Calculated properties

Q: What does MVS give for neutral V_{Al} (site 1 of 2) in InAl3P2As2 (Amm2, #38) (32-atom cell)?
A: The cell spin magnetic moment is 1 μB and the maximum site-projected spin moment is 0.171 μB.

Q: What does r2SCAN meta-GGA give for Nb_{Ti} in K2TiAs2 (potassium titanium arsenide) (Ibam, #72) (1 in 6)?
A: The cell spin magnetic moment is 0.998 μB and the maximum site-projected spin moment is 0.371 μB.

Task: estimate the DFT-LDA result for I_{S} (site 3 of 5) in a sheet of Mo3S5Te (1 in 15) (remark: doubtful: the moment doesn't fit the electron count, so bands are partly filled on this k-mesh).
Answer: cell spin magnetic moment 0.793 μB and maximum site-projected spin moment 0.301 μB

Q: What does r2SCAN+D3(BJ) give for a neutral P vacancy in CsZn4P2As (P4/mmm) (32-atom cell) (remark: doubtful)?
A: The cell spin magnetic moment is 1 μB.

Q: What does GGA-PBEsol give for C_{N} (site 7 of 8) in YSc4In3N8 (yttrium scandium indium nitride) (Cm, #8) (1 in 16) (remark: doubtful)?
A: The cell spin magnetic moment is 0.298 μB and the maximum site-projected spin moment is 0.097 μB.

Q: What does r2SCAN meta-GGA give for Ti-site vanadium (next to 1 S and 5 Se) in a sheet of Hf3Ti2S4Se6 (1 in 4) (remark: doubtful: the moment doesn't fit the electron count, so bands are partly filled on this k-mesh)?
A: The cell spin magnetic moment is 1.333 μB and the maximum site-projected spin moment is 1.361 μB.

Q: What does optB88-vdW give for neutral V_{Ga} (site 1 of 3) in Ga3Al3P4As2 (P3m1, #156) (48-atom cell) (remark: doubtful)?
A: The cell spin magnetic moment is 1.022 μB.

Task: estimate the GGA-PBEsol result for Ti substituting for Ga in LiZn2GaSe4 (I-42m) (1 in 4).
Answer: cell spin magnetic moment 1 μB and maximum site-projected spin moment 0.778 μB

Q: What does PBEsol+SOC give for Ta_{Zn} in wurtzite ZnS (1 in 18) (remark: doubtful: the moment doesn't fit the electron count, so bands are partly filled on this k-mesh)?
A: The cell spin magnetic moment is 2.676 μB, the maximum site-projected spin moment is 1.382 μB and the max. abs. orbital moment on a single atom is 0.271 μB.

Task: estimate the DFT-LDA result for a neutral I interstitial in Sr2TlInI6 (R3) (30-atom cell).
Answer: cell spin magnetic moment 0.989 μB and maximum site-projected spin moment 0.304 μB

Q: What does GGA-PBEsol give for Al_{V} in scheelite ScVO4 (1 in 8)?
A: The cell spin magnetic moment is 2 μB and the maximum site-projected spin moment is 0.256 μB.

Task: estimate the DFT-LDA result for Se_{Cl} in KClF6 (R-3, #148) (1 in 4).
Answer: cell spin magnetic moment 1 μB and maximum site-projected spin moment 0.184 μB

Q: What does GGA-PBEsol give for Sn_{Te} in hexagonal CdTe (1 in 18) (remark: doubtful)?
A: The cell spin magnetic moment is 0.249 μB and the maximum site-projected spin moment is 0.048 μB.

Task: estimate the r2SCAN meta-GGA result for Cr_{Ti} in LiNbO3-type MgTiO3 (R3c, #161) (1 in 8).
Answer: cell spin magnetic moment 2 μB

Q: What does MGGAC give for neutral C_{N} in PtNiC6N6 (Fm-3m, #225) (28-atom cell)?
A: The cell spin magnetic moment is 2.998 μB and the maximum site-projected spin moment is 1.732 μB.

Q: What does GGA-PBEsol give for neutral Mn_{Ca} in CaMn2NAs (Cmcm, #63) (30-atom cell)?
A: The cell spin magnetic moment is 5.072 μB and the maximum site-projected spin moment is 3.716 μB.

Task: estimate the GAM result for neutral V_{Cd} (site 1 of 4) in Cd7S5Se2 (I-4m2, #119) (28-atom cell).
Answer: cell spin magnetic moment 1.96 μB and maximum site-projected spin moment 0.266 μB

Q: What does HSE12 give for neutral Li_{i} in Ni4ZnO8 (nickel zinc oxide) (R-3m, #166) (26-atom cell) (remark: not the ground state)?
A: The cell spin magnetic moment is 5 μB and the maximum site-projected spin moment is 1.742 μB.

Task: estimate the DFT-LDA result for neutral V_{Cd} (site 2 of 2) in Cd2Zn4SeTe5 (P3m1, #156) (36-atom cell) (remark: doubtful).
Answer: cell spin magnetic moment 0.153 μB and maximum site-projected spin moment 0.032 μB

Q: What does AM05 give for Be_{In} in 3R-CuInO2 (1 in 7) (remark: doubtful)?
A: The cell spin magnetic moment is 0.000 μB and the maximum site-projected spin moment is 0.000 μB.

Q: What does r2SCAN+rVV10 give for Fe_{Mo} (site 3 of 4) in ordered MoS0.5Se1.5 (Pmm2, #25) (1 in 8)?
A: The cell spin magnetic moment is 2 μB and the maximum site-projected spin moment is 2.551 μB.

Task: estimate the TASK result for Ba_{Cs} (site 1 of 2) in Cs3ReO4 (cesium rhenium oxide) (I-42m, #121) (1 in 12).
Answer: cell spin magnetic moment 0.994 μB and maximum site-projected spin moment 0.443 μB

Task: estimate the WC result for C_{N} (site 1 of 4) in GaAl6N7 (gallium aluminum nitride) (Imm2, #44) (14.3% C) (remark: doubtful).
Answer: cell spin magnetic moment 0.249 μB and maximum site-projected spin moment 0.124 μB

Task: estimate the WC result for Mo substituting for Mg in Mg2Si (Fm-3m) (1 in 16) (remark: doubtful).
Answer: cell spin magnetic moment 1.926 μB and maximum site-projected spin moment 0.779 μB